{"compound": "cubic In3Yb", "space_group": "Pm-3m", "system": "V(In)^{×} defect, μ_In at the In-rich limit", "method": "r2SCAN", "defect formation energy without geometry optimisation [eV]": 1.22, "ΔM_net [Bohr magnetons]": 0.0}
{"compound": "La3Ni3Zn", "space_group": "Cmcm", "system": "neutral Ni vacancy, site 8f at 0 0.43 0.58, Ni-rich", "method": "r2SCAN", "defect formation energy without geometry optimisation [eV]": 1.04, "ΔM_net [Bohr magnetons]": 0.0}